{"compound": "Sr2P2TeO9", "space_group": "P-1", "system": "at 600 kelvin", "method": "r2SCAN", "lattice thermal conductivity within one 100 nm grain (a) [W/(m K)]": 0.85, "lattice thermal conductivity within one 100 nm grain (b) [W/(m K)]": 1.1, "lattice thermal conductivity within one 100 nm grain (c) [W/(m K)]": 0.95}
{"compound": "RbSmTe2", "space_group": "R-3m", "system": "at 300 K", "method": "r2SCAN+rVV10", "lattice thermal conductivity within one 100 nm grain (a) [W/(m K)]": 2.4, "lattice thermal conductivity within one 100 nm grain (b) [W/(m K)]": 2.4, "lattice thermal conductivity within one 100 nm grain (c) [W/(m K)]": 1.5}
{"compound": "PtSe", "space_group": "P42/mmc", "system": "at 600 K", "method": "r2SCAN", "lattice thermal conductivity within one 100 nm grain (a) [W/(m K)]": 9.6, "lattice thermal conductivity within one 100 nm grain (b) [W/(m K)]": 9.6, "lattice thermal conductivity within one 100 nm grain (c) [W/(m K)]": 8.7}
{"compound": "Ba4SnP4", "space_group": "P42/nmc", "system": "at 300 K", "method": "r2SCAN+rVV10", "lattice thermal conductivity within one 100 nm grain (a) [W/(m K)]": 1.1, "lattice thermal conductivity within one 100 nm grain (b) [W/(m K)]": 1.1, "lattice thermal conductivity within one 100 nm grain (c) [W/(m K)]": 1.0}
{"compound": "CaSn2O5", "space_group": "P-1", "system": "at 300 kelvin", "method": "r2SCAN", "lattice thermal conductivity within one 100 nm grain (a) [W/(m K)]": 3.2, "lattice thermal conductivity within one 100 nm grain (b) [W/(m K)]": 2.6, "lattice thermal conductivity within one 100 nm grain (c) [W/(m K)]": 2.5}
{"compound": "Ba2SrSi6O12N2", "space_group": "P-3", "system": "at 300 kelvin", "method": "r2SCAN", "lattice thermal conductivity within one 100 nm grain (a) [W/(m K)]": 2.8, "lattice thermal conductivity within one 100 nm grain (b) [W/(m K)]": 2.8, "lattice thermal conductivity within one 100 nm grain (c) [W/(m K)]": 1.4}
{"compound": "YIn(AsO4)2", "space_group": "I-4m2", "system": "at 600 K", "method": "r2SCAN", "lattice thermal conductivity within one 100 nm grain (a) [W/(m K)]": 2.3, "lattice thermal conductivity within one 100 nm grain (b) [W/(m K)]": 2.3, "lattice thermal conductivity within one 100 nm grain (c) [W/(m K)]": 3.1}
{"compound": "MgGa2Se4", "space_group": "R-3m", "system": "at 600 K", "method": "r2SCAN+rVV10", "lattice thermal conductivity within one 100 nm grain (a) [W/(m K)]": 4.2, "lattice thermal conductivity within one 100 nm grain (b) [W/(m K)]": 4.2, "lattice thermal conductivity within one 100 nm grain (c) [W/(m K)]": 0.50}
{"compound": "Ba2Bi2S5", "space_group": "C2/m", "system": "at 300 kelvin", "method": "r2SCAN+rVV10", "lattice thermal conductivity within one 100 nm grain (a) [W/(m K)]": 0.92, "lattice thermal conductivity within one 100 nm grain (b) [W/(m K)]": 1.1, "lattice thermal conductivity within one 100 nm grain (c) [W/(m K)]": 0.97}
{"compound": "CuNbO3", "space_group": "P21/c", "system": "at 300 kelvin", "method": "r2SCAN", "lattice thermal conductivity within one 100 nm grain (a) [W/(m K)]": 3.2, "lattice thermal conductivity within one 100 nm grain (b) [W/(m K)]": 3.0, "lattice thermal conductivity within one 100 nm grain (c) [W/(m K)]": 2.4}
{"compound": "double perovskite NaLa2IrO6", "system": "at 300 kelvin", "method": "r2SCAN", "lattice thermal conductivity within one 100 nm grain (a) [W/(m K)]": 2.1, "lattice thermal conductivity within one 100 nm grain (b) [W/(m K)]": 2.2, "lattice thermal conductivity within one 100 nm grain (c) [W/(m K)]": 2.2}
{"compound": "SrMnPtO6", "space_group": "P312", "system": "at 300 kelvin", "method": "r2SCAN", "lattice thermal conductivity within one 100 nm grain (a) [W/(m K)]": 5.5, "lattice thermal conductivity within one 100 nm grain (b) [W/(m K)]": 5.5, "lattice thermal conductivity within one 100 nm grain (c) [W/(m K)]": 2.4}